We ran DFT-r2SCAN on Fe3Ni6Al (space group P2_1/m, no. 11) and found that its net magnetic moment μ is 1.21 μB per atom.
We ran r2SCAN+U on InRhPuO6 (space group P-31c, no. 163) and found that its net magnetic moment μ is 0.00 μB per atom.
We ran r2SCAN+rVV10 on TlLa7Cl12 (space group R-3, no. 148) and found that its net magnetic moment μ is 0.10 μB per atom.
When LiEuGdSe3 (space group C2/m, no. 12) is calculated with r2SCAN+rVV10, the net magnetic moment μ is 0.00 μB per atom.
When SrEuMnSe3 (space group Cmcm, no. 63) is calculated with r2SCAN+rVV10, the net magnetic moment μ is 0.00 μB per atom.
When Na2Cr2VTe6 (space group C2/m, no. 12) is calculated with r2SCAN+rVV10, the net magnetic moment μ is 0.68 μB per atom.
We ran r2SCAN+U on Fe13O14 (space group R-3) and found that its net magnetic moment μ is 0.15 μB per atom.
When TiVP2 (space group P-3m1, no. 164) is calculated with DFT-r2SCAN, the net magnetic moment μ is 0.00 μB per atom.
When TlBiCoCl6 (space group P312, no. 149) is calculated with r2SCAN+U+rVV10, the net magnetic moment μ is 0.33 μB per atom.
When Ni5In3 (space group Cmmm) is calculated with DFT-r2SCAN, the net magnetic moment μ is 0.03 μB per atom.
We ran DFT-r2SCAN on Ti5Pd6Al (space group Immm, no. 71) and found that its net magnetic moment μ is 0.36 μB per atom.
When C9H12CuN2O7 (space group P-1, no. 2) is calculated with r2SCAN+rVV10, the net magnetic moment μ is 0.03 μB per atom.
We ran r2SCAN+rVV10 on Cs2LiZrBr6 (space group R-3m) and found that its net magnetic moment μ is 0.00 μB per atom.
We ran DFT-r2SCAN on Ba2Sr6Ni (space group Fm-3m) and found that its net magnetic moment μ is 0.05 μB per atom.
We ran DFT-r2SCAN on Lu2CuB4O10 (space group P2_1/c, no. 14) and found that its net magnetic moment μ is 0.06 μB per atom.
When CrMnFe2N (space group P4/mmm, no. 123) is calculated with DFT-r2SCAN, the net magnetic moment μ is 1.07 μB per atom.